Calculated properties

Ag3PTe4 [Pmn2_1] by HSE06 with spin-orbit coupling where it matters, at 300 K -> density of states effective mass of holes calculated with the HSE06 hybrid functional 0.33 m₀
ordered CuInSe0.5S1.5 [C2] by HSE06 with spin-orbit coupling where it matters, at 300 K -> density of states effective mass of holes calculated with the HSE06 hybrid functional 1.49 m₀
BaAl2Te4 [P4/nbm] by HSE06 with spin-orbit coupling where it matters, at 300 K -> density of states effective mass of holes calculated with the HSE06 hybrid functional 0.75 m₀
AgCdAlTe3 [C222_1], carriers: holes by HSE06 with spin-orbit coupling where it matters, at 300 K -> density of states effective mass of holes calculated with the HSE06 hybrid functional 0.54 m₀
ordered Mg0.5Cd0.5GeP2 [I-4] by HSE06 with spin-orbit coupling where it matters, at 300 K -> density of states effective mass of holes calculated with the HSE06 hybrid functional 0.47 m₀
Ag2HgSnSe2S2 [Pc], carriers: holes by HSE06 with spin-orbit coupling where it matters, at 300 K -> density of states effective mass of holes calculated with the HSE06 hybrid functional 0.97 m₀
ordered GeTe0.5Se0.5 [R-3m] by HSE06 with spin-orbit coupling where it matters, at 300 K -> density of states effective mass of holes calculated with the HSE06 hybrid functional 0.13 m₀
Ag2ZnSnTeSe3 [Cm] by HSE06 with spin-orbit coupling where it matters, at 300 K -> density of states effective mass of holes calculated with the HSE06 hybrid functional 0.49 m₀
In2AlP3 [Cc], carriers: holes by HSE06 with spin-orbit coupling where it matters, at 300 K -> density of states effective mass of holes calculated with the HSE06 hybrid functional 0.88 m₀
HgCd4S5 [R3m] by HSE06 with spin-orbit coupling where it matters, at 300 K -> density of states effective mass of holes calculated with the HSE06 hybrid functional 2.10 m₀
CdGa4As4S [R3m] by HSE06 with spin-orbit coupling where it matters, at 300 K -> density of states effective mass of holes calculated with the HSE06 hybrid functional 0.43 m₀
ordered CuIn0.5Ga0.5Se0.5S1.5 [P1] by HSE06 with spin-orbit coupling where it matters, at 300 K -> density of states effective mass of holes calculated with the HSE06 hybrid functional 1.16 m₀
ordered Hg0.2Cd0.8Se [R3m] by HSE06 with spin-orbit coupling where it matters, at 300 K -> density of states effective mass of holes calculated with the HSE06 hybrid functional 0.73 m₀
ordered ZnSiAs0.5P1.5 [C2] by HSE06 with spin-orbit coupling where it matters, at 300 K -> density of states effective mass of holes calculated with the HSE06 hybrid functional 0.46 m₀
PrInTe2 [R-3m] by HSE06 with spin-orbit coupling where it matters, at 300 K (remark: without spin-orbit coupling) -> density of states effective mass of holes calculated with the HSE06 hybrid functional 0.15 m₀
ThRu2P2 [Pnma] by HSE06 with spin-orbit coupling where it matters, at 300 K -> density of states effective mass of holes calculated with the HSE06 hybrid functional 1.26 m₀